Computed values

AuAgRb$_2$H$_6$ (No. 139), (100) facet, 5.8 Å film by HISS => calculated minimum direct band gap 4.383 eV
Zr2Sn3Se10 (C2/m) by HSE12s => calculated minimum direct band gap 1.486 eV
Al$_2$NP (No. 160), (11$\bar{2}$0) facet, 5.2 Å film by PBEsol => calculated minimum direct band gap 0.777 eV
ZnBaOS (No. 29), (100) facet, 9.4 Å film by HSEsol (remark: doubtful: differences from other cells or methods may come from unequal k-meshes, smearings or other settings) => calculated minimum direct band gap 3.191 eV